GFN1-xTB (tight binding) gives SnSi2 (space group Cm) (+3.6% [100] uniaxial strain, lateral dimensions fixed) a strain energy per atom of 13.01 meV per atom and a σ_uniaxial (tensile > 0) of 4.493 GPa.
PET-OMat-S (machine-learned potential) predicts that AlBP2 (space group P3m1) (+2% biaxial strain in the (0001) plane, other dimensions held) has a strain energy per atom of 8.916 meV per atom and a mean biaxial stress (tension positive) of 4.269 GPa.
GFN1-xTB (tight binding) gives GaIn5N6 (space group P3m1) ((11-20) biaxial strain, ε = +3%) a strain energy per atom of 12.14 meV per atom and a mean biaxial stress (tension positive) of 3.826 GPa.
MACE-MPA-0 (machine-learned potential) predicts that Co2HfSi2 (space group I4/mmm) (-3% biaxial strain in the (001) plane) has a strain energy per atom of 21.05 meV per atom and a mean biaxial stress (tension positive) of -8.747 GPa.
MACE-MPA-0 (machine-learned potential) gives YSc2In2N5 (space group R-3m) ((0001) biaxial strain, ε = -1.5%) a strain energy per atom of 7.187 meV per atom and a mean biaxial stress (tension positive) of -6.167 GPa.
DFT (LDA) predicts that BaSrTe2O6 (space group Pm) ((001) biaxial strain, ε = +3%) has a strain energy per atom of 9.861 meV per atom and a mean biaxial stress (tension positive) of 3.162 GPa.
SevenNet-0 (machine-learned potential) gives Ti2CrN3 (space group P-3m1) (+4.5% strain applied along the [0001] axis) a strain energy per atom of 10.67 meV per atom and a σ_uniaxial (tensile > 0) of 7.413 GPa.
DFT-PBEsol predicts that an atomically thin sheet of WSSe (both in-plane lattice constants changed by +1%) has a strain energy per atom of 2.833 meV per atom and an average in-plane stress σ_2D (+ tensile, − compressive) of 1.627 N/m.
MACE-MPA-0 (machine-learned potential) predicts that Co3NiSi4 (space group R3) (-4.5% [1-100] uniaxial strain, lateral dimensions fixed) has a strain energy per atom of 30.04 meV per atom and a σ_uniaxial (tensile > 0) of -20.97 GPa.
PET-OMat-S (machine-learned potential) predicts that Ru3Ir5 (space group Amm2) ((001) biaxial strain, ε = +1.2%) has a strain energy per atom of 7.592 meV per atom and a mean biaxial stress (tension positive) of 6.980 GPa.
PET-MAD-S 1.6 (machine-learned potential) predicts that TiVMo2N4 (space group P-6m2) ([11-20], [0001] shear strain component = +0.75%) has a strain energy per atom of 0.304 meV per atom and a τ of 1.344 GPa.
CHGNet 0.3.0 (machine-learned potential) predicts that BaZrNi10 (space group P6/mmm) ((0001) biaxial strain, ε = -1%) has a strain energy per atom of 2.087 meV per atom and a mean biaxial stress (tension positive) of -2.348 GPa.
PET-MAD-S 1.6 (machine-learned potential) gives Pt3Zn3Sn2 (space group Pmm2) ((010) biaxial strain, ε = -2%) a strain energy per atom of 4.220 meV per atom and a mean biaxial stress (tension positive) of -1.852 GPa.
SevenNet-l3i5 (machine-learned potential) predicts that CoCu5Sn6 (space group R-3) (+1.5% biaxial strain in the (0001) plane) has a strain energy per atom of 3.048 meV per atom and a mean biaxial stress (tension positive) of 1.736 GPa.
rev-vdW-DF2 gives WMo3Te8 (space group Pmm2) (-1% uniaxial strain along [100]) a strain energy per atom of 1.015 meV per atom and a σ_uniaxial (tensile > 0) of -1.245 GPa.
DFT-PBEsol gives Ba2TiSnO6 (space group P4/mmm) (+2.4% biaxial (001) strain at constant perpendicular cell length) a strain energy per atom of 16.96 meV per atom and a mean biaxial stress (tension positive) of 8.311 GPa.